Computed values

Compound & Space group & System & Functional & Remark & Result & measured \\
\hline
TaNi$_{6}$Cd & P4/mmm, no. 123 & (001) biaxial strain, ε$_{∥}$ = -3%, ε$_{⊥}$ = 0 & BEEF-vdW & - & density of states N(E) averaged over approximately E$_{F}$ ± 0.2 eV 0.786 states/eV per atom; E(ε) − E(0) 30.32 meV atom⁻¹; average in-plane stress (tensile positive) -13.27 GPa & - \\
La$_{2}$ZrSn$_{2}$ & Immm, no. 71 & - & PBEsol & - & density of states N(E) averaged over approximately E$_{F}$ ± 0.2 eV 1.113 states/eV per atom; G$_{VRH}$ 33.08 GPa; VRH-averaged elastic modulus E 85.05 GPa; Voigt-Reuss-Hill Poisson ratio ν$_{VRH}$ 0.286; isotropic aggregate V$_{P}$ 3.994 km/s; speed of sound (shear waves, polycrystal) 2.188 km/s & - \\
Au4CuIn & F-43m & - & r2SCAN & - & density of states N(E) averaged over approximately E$_{F}$ ± 0.2 eV 0.351 states/eV per atom & - \\
ordered Sn$_{0.2}$Si$_{0.8}$ & I4$_{1}$/amd, no. 141 & constrained to the GeSi$_{4}$ lattice & PBEsol & - & density of states N(E) averaged over approximately E$_{F}$ ± 0.2 eV 0.039 states/eV per atom; G$_{VRH}$ 44.86 GPa; VRH-averaged elastic modulus E 119.3 GPa; elastic tensor component C$_{11}$ 182.0 GPa; elastic tensor component C$_{12}$ 77.26 GPa; elastic tensor component C$_{13}$ 94.16 GPa & - \\
V$_{2}$TiZr$_{2}$N$_{5}$ & R3m, no. 160 & uniaxial ε_[0001] = +1.5%, ε$_{⊥}$ = 0 & r2SCAN & - & density of states N(E) averaged over approximately E$_{F}$ ± 0.2 eV 0.514 states/eV per atom; E(ε) − E(0) 3.063 meV atom⁻¹; tension-positive uniaxial stress 6.646 GPa & - \\
CaRh$_{3}$Sn$_{2}$ & P6/mmm, no. 191 & - & PBEsol & doubtful & density of states N(E) averaged over approximately E$_{F}$ ± 0.2 eV 0.413 states/eV per atom & - \\
MnP-type VS & - & +1.6% [100] uniaxial strain & r2SCAN & - & density of states N(E) averaged over approximately E$_{F}$ ± 0.2 eV 0.893 states/eV per atom & - \\
BaAg$_{2}$As$_{2}$ & I4/mmm, no. 139 & at 2 GPa & LDA & - & density of states N(E) averaged over approximately E$_{F}$ ± 0.2 eV 0.390 states/eV per atom & - \\
Hg$_{2}$PoTe & P4/mmm, no. 123 & +1% [110] uniaxial strain & r²SCAN+SOC & - & density of states N(E) averaged over approximately E$_{F}$ ± 0.2 eV 0.563 states/eV per atom; average v$_{F}$ 6.815 10⁵ m/s; E(ε) − E(0) 0.612 meV atom⁻¹; tension-positive uniaxial stress 0.618 GPa & - \\
Mn3Si & Fm-3m & -1% uniaxial strain along [111] & r²SCAN+SOC & - & density of states N(E) averaged over approximately E$_{F}$ ± 0.2 eV 0.456 states/eV per atom; highest spin moment of any atom 1.716 μB; largest magnitude of the atomic orbital moment μ$_{L}$ 0.016 μB & unstrained Mn3Si (DO3, Fm-3m): ordered moment = 1.7 μB (for Mn, B site, neutron diffraction) \\
TaB & Cmcm & +0.5% biaxial strain in the (001) plane & PBEsol & - & density of states N(E) averaged over approximately E$_{F}$ ± 0.2 eV 0.212 states/eV per atom; average v$_{F}$ 6.650 10⁵ m/s; E(ε) − E(0) 0.876 meV atom⁻¹; average in-plane stress (tensile positive) 3.102 GPa & - \\
BaPt$_{2}$P & I4$_{1}$/amd, no. 141 & +1.5% (110) biaxial strain & HSE06 & - & density of states N(E) averaged over approximately E$_{F}$ ± 0.2 eV 0.220 states/eV per atom; E(ε) − E(0) 3.790 meV atom⁻¹; average in-plane stress (tensile positive) 1.594 GPa & - \\
Co$_{3}$CuAl$_{4}$ & P3m1, no. 156 & constrained to the Co$_{3}$CuIn$_{4}$ lattice & HSE06 & doubtful: a control may not isolate what it is meant to, or may not be quite as described & density of states N(E) averaged over approximately E$_{F}$ ± 0.2 eV 0.377 states/eV per atom; spin polarization near E$_{F}$ -16.63 %; highest spin moment of any atom 2.218 μB & - \\
NaBiTa$_{2}$O$_{6}$ & Fm-3m, no. 225 & - & PBEsol & - & density of states N(E) averaged over approximately E$_{F}$ ± 0.2 eV 0.350 states/eV per atom & - \\
VNi$_{2}$Zn$_{3}$ & P4/mmm, no. 123 & constrained to the NbNi$_{2}$Zn$_{3}$ lattice & AM05 & - & density of states N(E) averaged over approximately E$_{F}$ ± 0.2 eV 0.625 states/eV per atom & - \\
ScPt$_{2}$Cd & P4/mmm, no. 123 & constrained to the ScPt$_{2}$Zn lattice & rMS-RPBEl & - & density of states N(E) averaged over approximately E$_{F}$ ± 0.2 eV 0.256 states/eV per atom; average v$_{F}$ 7.897 10⁵ m/s & - \\
Bi-IV & - & - & HSE06 & - & density of states N(E) averaged over approximately E$_{F}$ ± 0.2 eV 0.458 states/eV per atom & - \\
InMoN$_{2}$ & R-3m, no. 166 & - & WC & - & density of states N(E) averaged over approximately E$_{F}$ ± 0.2 eV 0.617 states/eV per atom; average v$_{F}$ 3.748 10⁵ m/s & - \\
Ni$_{2}$In & Cmcm, no. 63 & -1.5% [100] uniaxial strain & r²SCAN-L & - & density of states N(E) averaged over approximately E$_{F}$ ± 0.2 eV 0.719 states/eV per atom & - \\
PdLi$_{4}$ & Immm, no. 71 & - & AM05 & - & density of states N(E) averaged over approximately E$_{F}$ ± 0.2 eV 0.341 states/eV per atom & - \\
Ti$_{3}$Ga & I4/mmm, no. 139 & +3% (001) biaxial strain & r2SCAN & - & density of states N(E) averaged over approximately E$_{F}$ ± 0.2 eV 0.901 states/eV per atom; average v$_{F}$ 2.410 10⁵ m/s; E(ε) − E(0) 17.08 meV atom⁻¹; average in-plane stress (tensile positive) 5.706 GPa & - \\
ordered ScP$_{0.5}$As$_{0.5}$ & R-3m, no. 166 & - & r2SCAN & - & density of states N(E) averaged over approximately E$_{F}$ ± 0.2 eV 0.110 states/eV per atom; G$_{VRH}$ 64.79 GPa; VRH-averaged elastic modulus E 158.9 GPa; elastic tensor component C$_{11}$ 178.2 GPa; elastic tensor component C$_{12}$ 49.92 GPa; elastic tensor component C$_{13}$ 61.76 GPa & - \\
FeGaSi2 & Cmcm & - & r2SCAN & - & density of states N(E) averaged over approximately E$_{F}$ ± 0.2 eV 0.366 states/eV per atom & - \\
Ir4Cu3Al & I4/mmm & - & LDA (VWN) & - & density of states N(E) averaged over approximately E$_{F}$ ± 0.2 eV 1.347 states/eV per atom & - \\